Calculated properties

1. the gas-phase ion-pair formation e⁻ + SnMeF3 → SnMeF2⁺ + F⁻ + e⁻: PBE0-D3(BJ)//ωB97X-D3(BJ) (remark: not checked against measurements) thermochemical threshold energy at 0 K 9.85 eV
2. the gas-phase dissociative ionization e⁻ + InMe2(SMe) → InMe(SMe)⁺ + CH3 + 2 e⁻: ωB97M-V//ωB97X-D3(BJ) (remark: not checked against measurements) thermochemical threshold energy at 0 K 9.02 eV
3. gas-phase dissociative ionization e⁻ + Si(NMe2)(OEt) → Si(NMe2)⁺ + OEt + 2 e⁻: r2SCAN-D4//ωB97X-D3(BJ) (remark: not checked against measurements; a structure keeps a stray imaginary mode) thermochemical threshold energy at 0 K 10.86 eV
4. the gas-phase dissociative electron attachment e⁻ + BH2(NMe3) → BH(NMe3) + H⁻: PBE0-D3(BJ)//ωB97X-D3(BJ) (remark: not checked against measurements; a ground state's spin is unsure) thermochemical threshold energy at 0 K 3.68 eV
5. gas-phase ion-pair formation e⁻ + MoO(NMe2)2 → Mo(NMe2)2⁺ + O⁻ + e⁻: B2GP-PLYP-D3(BJ)//ωB97X-D3(BJ) (remark: not checked against measurements) thermochemical threshold energy at 0 K 11.39 eV
6. gas-phase ion-pair formation e⁻ + Ru(CO)(PMe3) → Ru(CO)⁻ + PMe3⁺ + e⁻: ωB97M-V//ωB97X-D3(BJ) (remark: not checked against measurements; a ground state's spin is unsure) thermochemical threshold energy at 0 K 8.44 eV
7. gas-phase dissociative ionization e⁻ + Ru(C6H6)(chd) → Ru(chd) + C6H6⁺ + 2 e⁻, chd: 1,3-cyclohexadiene: B2GP-PLYP-D3(BJ)//ωB97X-D3(BJ) (remark: not checked against measurements) thermochemical threshold energy at 0 K 12.63 eV
8. gas-phase dissociative ionization e⁻ + ZnCpMe → ZnCp⁺ + CH3 + 2 e⁻: PBE0-D3(BJ)//ωB97X-D3(BJ) (remark: not checked against measurements) thermochemical threshold energy at 0 K 10.52 eV
9. gas-phase ion-pair formation e⁻ + RhCp(CO)(NMe3) → RhCp(NMe3)⁻ + CO⁺ + e⁻: B2GP-PLYP-D3(BJ)//ωB97X-D3(BJ) (remark: not checked against measurements; the double hybrid and the other functionals disagree; a ground state's spin is unsure; spin-contaminated; an electronic state is unsure) thermochemical threshold energy at 0 K 17.16 eV
10. dissociative ionization of gaseous MnCl(CO) by electron impact to give MnCl + CO⁺ + 2 e⁻: PBE0-D3(BJ)//ωB97X-D3(BJ) (remark: not checked against measurements) thermochemical threshold energy at 0 K 14.72 eV
11. gas-phase ion-pair formation e⁻ + HfCl4(thf) → HfCl4⁻ + THF⁺ + e⁻, thf: tetrahydrofuran: PBE0-D3(BJ)//ωB97X-D3(BJ) (remark: not checked against measurements) thermochemical threshold energy at 0 K 8.83 eV
12. gas-phase ion-pair formation e⁻ + SiH3(NEtMe) → SiH3⁻ + NEtMe⁺ (rearranged) + e⁻: PBE0-D3(BJ)//ωB97X-D3(BJ) (remark: not checked against measurements) thermochemical threshold energy at 0 K 7.53 eV
13. the gas-phase dissociative electron attachment e⁻ + iPrOH → CH3CHOH + CH3⁻, parent molecule: isopropanol: PBE0-D3(BJ)//ωB97X-D3(BJ) (remark: not checked against measurements) thermochemical threshold energy at 0 K 3.58 eV
14. gas-phase dissociative electron attachment e⁻ + SnMeCl → SnMe⁻ + Cl: ωB97M-V//ωB97X-D3(BJ) (remark: not checked against measurements) thermochemical threshold energy at 0 K 3.17 eV
15. free-electron attachment to gas-phase Sn(SH) producing the atomic tin anion and neutral SH: CCSD(T)//ωB97X-D3(BJ) (remark: not checked against measurements) thermochemical threshold energy at 0 K 1.70 eV
16. gas-phase dissociative ionization e⁻ + Sn(OH)(Me-amd) → Sn(OH) + Me-amd⁺ (rearranged) + 2 e⁻, Me-amd: N,N'-dimethylacetamidinato: B2GP-PLYP-D3(BJ)//ωB97X-D3(BJ) (remark: not checked against measurements) thermochemical threshold energy at 0 K 11.75 eV
17. gas-phase dissociative electron attachment e⁻ + dmamp → CH2NMe2⁻ + Me2CO, parent molecule: 1-dimethylamino-2-methyl-2-propoxyl radical: ωB97M-V//ωB97X-D3(BJ) (remark: not checked against measurements) thermochemical threshold energy at 0 K 0.04 eV
18. F⁻ production by DEA to gas-phase SeF4 with SeF3 as the neutral fragment: PBE0-D3(BJ)//ωB97X-D3(BJ) (remark: not checked against measurements) thermochemical threshold energy at 0 K 0.53 eV
19. gas-phase dissociative ionization e⁻ + RhMeCl2 → RhMeCl + Cl⁺ + 2 e⁻: ωB97M-V//ωB97X-D3(BJ) (remark: not checked against measurements; a ground state's spin is unsure) thermochemical threshold energy at 0 K 15.85 eV
20. gas-phase ion-pair formation e⁻ + Nb(NtBu)(OH)3 → Nb(OH)3⁻ + NtBu⁺ (rearranged) + e⁻: ωB97M-V//ωB97X-D3(BJ) (remark: not checked against measurements) thermochemical threshold energy at 0 K 11.20 eV
21. the gas-phase dissociative ionization e⁻ + SnFI2 → SnFI⁺ + I + 2 e⁻: CCSD(T)//ωB97X-D3(BJ) (remark: not checked against measurements) thermochemical threshold energy at 0 K 9.94 eV
22. gas-phase ion-pair formation e⁻ + TiCpMe2 → TiCpMe⁺ + CH3⁻ + e⁻: B2GP-PLYP-D3(BJ)//ωB97X-D3(BJ) (remark: not checked against measurements) thermochemical threshold energy at 0 K 8.72 eV
23. the gas-phase dissociative ionization e⁻ + PtCl(CO) → Pt(CO)⁺ + Cl + 2 e⁻: ωB97M-V//ωB97X-D3(BJ) (remark: not checked against measurements) thermochemical threshold energy at 0 K 12.19 eV
24. gas-phase dissociative electron attachment e⁻ + InH2(SiMe3) → InH(SiMe3) + H⁻: CCSD(T)//ωB97X-D3(BJ) (remark: not checked against measurements) thermochemical threshold energy at 0 K 2.24 eV